Calculated properties

Calculations on Y2IrAuIn4 (Amm2) with r2SCAN yield an ε1 at 633 nm of -0.13 and an imaginary part of the dielectric function at 633 nm of 23.